HfO2 (amorphous, 6.7 surface F per nm²), reaction Ru(tmm)(CO)3 → Ru(tmm)(CO)2* + CO (Ru(tmm)(CO)3 = tricarbonyl(trimethylenemethane)ruthenium) at a full inhibitor layer of aniline (bound by aniline → aniline*; 3.3 per nm²), 1.19 nm² cell by HSE06-D3(BJ)//r2SCAN+rVV10 (remark: not checked against measurements; from a constrained structure, not a true saddle; one patch of a glass that a learned potential made; the slab has a lower form) => transition-state energy relative to the separated reactants 1.97 eV, reaction barrier from the adsorbed state 2.59 eV, ETS(inhibited) − ETS(uninhibited), each at its best site 1.19 eV
(110)-oriented W with a (2×1) superstructure of O in threefold hollows (one O per two surface W atoms), reaction [C4H9S]* + MoCl5 → Cl* + [C4H9S]MoCl4 at a full inhibitor layer of butanethiol (bound by BuSH → C4H9S* + ½ H2; 5.3 per nm²), 1.70 nm² cell by rev-vdW-DF2//r2SCAN+rVV10 (remark: not checked against measurements; a higher saddle may lie on the way; an inhibitor lifts off the surface, over an unknown barrier; from a constrained structure, not a true saddle) => transition-state energy relative to the separated reactants 0.56 eV
bare Ru(0001) surface, reaction Ru(EtCp)2 → C14H17Ru* + H* (by C-H scission; Ru(EtCp)2 = bis(ethylcyclopentadienyl)ruthenium) at a full inhibitor layer of (dimethylamino)dimethyl(octyl)silane (bound by SiMe2(nOct)(NMe2) → SiC12H28N* + ½ H2; 1.9 per nm²), 1.57 nm² cell by optB88-vdW//r2SCAN+rVV10 (remark: not checked against measurements) => transition-state energy relative to the separated reactants 0.10 eV, reaction barrier from the adsorbed state 1.45 eV, ETS(inhibited) − ETS(uninhibited), each at its best site 1.77 eV, final-state energy with products adsorbed, relative to reactants at infinite separation -0.59 eV
O-covered TiN(111) (1 ML O in the sites the next N layer would occupy), 1/3 of the O carrying H, reaction O-[C6H11]* + Ru(EtCp)2 → O-Ru(EtCp)* + [C6H11]EtCp (Ru(EtCp)2 = bis(ethylcyclopentadienyl)ruthenium) at a full inhibitor layer of 3-hexyne (bound by hexyne + H* → C6H11*; 3.1 per nm²), less one molecule per cell,, 1.62 nm² cell by optB88-vdW//r2SCAN+rVV10 (remark: not checked against measurements; a surface atom is drawn up, over an unknown barrier; from a constrained structure, not a true saddle; other bonds change too) => transition-state energy relative to the separated reactants 4.48 eV, reaction barrier from the adsorbed state 5.23 eV
a-SiO2 (4.1 OH/nm²), reaction O-H* + Ru(tmm)(CO)3 → O-Ru(CO)3(tmm·H)* (Ru(tmm)(CO)3 = tricarbonyl(trimethylenemethane)ruthenium) at a full inhibitor layer of 1,3-diisopropylimidazol-2-ylidene (bound by IiPr + H* → C9H17N2*; 0.7 per nm²), 1.45 nm² cell by r2SCAN+rVV10 (remark: not checked against measurements; one patch of a glass that a learned potential made; the slab has a lower form) => transition-state energy relative to the separated reactants 0.38 eV, reaction barrier from the adsorbed state 1.06 eV, ETS(inhibited) − ETS(uninhibited), each at its best site 0.22 eV, final-state energy with products adsorbed, relative to reactants at infinite separation -0.82 eV
bare Cu(111) surface, reaction [C4H9S]* + Co(CO)3(NO) → [C4H9S]Co(CO)2(NO)* + CO at a full inhibitor layer of butanethiol (bound by BuSH → C4H9S* + ½ H2; 6.1 per nm²), 1.48 nm² cell by rev-vdW-DF2//r2SCAN+rVV10 (remark: not checked against measurements; from a constrained structure, not a true saddle) => transition-state energy relative to the separated reactants 3.55 eV, reaction barrier from the adsorbed state 3.84 eV